DFT results

Calculations on Sr2Cr3O8 in P-1 with r²SCAN+U and HSE06 yield a static dielectric constant ε_0 of 15.1. With r²SCAN+U and HSE06, we obtain for MnFeP4O12 in C2/c a static dielectric constant ε_0 of 6.0. Calculations on RbLiO in Pnma with DFT-r2SCAN yield a static dielectric constant ε_0 of 10.6. Calculations on potassium hexachlorotellurate in P2_1/c with r²SCAN and r²SCAN+rVV10 yield a static dielectric constant ε_0 of 6.7. Calculations on Gd3OsO7 in Amm2 with r²SCAN and HSE06 yield a static dielectric constant ε_0 of 28.0. Calculations on HoFeO3 in Pnma with r²SCAN+U and HSE06 yield a static dielectric constant ε_0 of 23.5. Calculations on Ca2Hf3S8 in C2/m with DFT-r2SCAN yield a static dielectric constant ε_0 of 18.5. With r²SCAN and r²SCAN+rVV10, we obtain for AgC2O2 in P2_1/c a static dielectric constant ε_0 of 9.6. Calculations on FeTiSbO6 in P42nm with r²SCAN+U and HSE06 yield a static dielectric constant ε_0 of 25.8. With DFT-r2SCAN, we obtain for barium zincate in Cmcm a static dielectric constant ε_0 of 17.1. With r²SCAN+U and HSE06, we obtain for Rb2FeF5 in Pnma a static dielectric constant ε_0 of 7.0. With r²SCAN and r²SCAN+rVV10, we obtain for Ba4SeS3 in Cmmm a static dielectric constant ε_0 of 12.6. Calculations on Ti2Ru3As2 in R3m with DFT-r2SCAN yield a static dielectric constant ε_0 of 52.3. Calculations on germanium(IV) sulfide in I-42d with DFT-r2SCAN yield a static dielectric constant ε_0 of 8.0. Calculations on Cs2Pb(NO3)2Cl2 in I41/amd with DFT-r2SCAN yield a static dielectric constant ε_0 of 13.8. With DFT-r2SCAN, we obtain for SrCuScSe2S in Cmcm a static dielectric constant ε_0 of 18.0. With DFT-r2SCAN, we obtain for scandium zirconate in P1 a static dielectric constant ε_0 of 24.9. Calculations on Ti8O15 in P-1 with r²SCAN+U and HSE06 yield a static dielectric constant ε_0 of 50.7. Calculations on ZnS in P3m1 with DFT-r2SCAN yield a static dielectric constant ε_0 of 8.5. In experiments on ZnS (zincblende, F-43m), the static permittivity is 8.1. Calculations on Sr2Sn(OH)8 in P2_1/c with DFT-r2SCAN yield a static dielectric constant ε_0 of 8.5. With DFT-r2SCAN, we obtain for PrSF in P4/nmm a static dielectric constant ε_0 of 14.9. Calculations on Nb2Ir2GaSb in I-42d with DFT-r2SCAN yield a static dielectric constant ε_0 of 29.4. Calculations on Cs2SnAs2 in Ibam with r²SCAN and r²SCAN+rVV10 yield a static dielectric constant ε_0 of 10.2. With r²SCAN and r²SCAN+rVV10, we obtain for shcherbinaite (vanadium(V) oxide) a static dielectric constant ε_0 of 18.1. When it is measured, the static permittivity is 13.84. Calculations on NH4NaPO3F·H2O in Pc with r²SCAN and r²SCAN+rVV10 yield a static dielectric constant ε_0 of 5.2. Calculations on Ca3Ga2P4 in C2/c with DFT-r2SCAN yield a static dielectric constant ε_0 of 18.6. With r²SCAN and HSE06, we obtain for CaRu2O6 in Pnma a static dielectric constant ε_0 of 55.5. Calculations on HgZnTe2 in Cm with r²SCAN and r²SCAN+rVV10 yield a static dielectric constant ε_0 of 15.6. With DFT-r2SCAN, we obtain for tetrasodium orthosilicate in P-1 a static dielectric constant ε_0 of 6.2. With DFT-r2SCAN, we obtain for open-framework silicon (Si24) a static dielectric constant ε_0 of 11.5. When Si (diamond structure, Fd-3m) is measured, the static permittivity is 11.9 (298 K). With r²SCAN+U and HSE06, we obtain for CaV(CO3)2 in R-3 a static dielectric constant ε_0 of 6.8. With PBEsol+U, we obtain for CaCu3O4 in Pm-3n a static dielectric constant ε_0 of 14.5.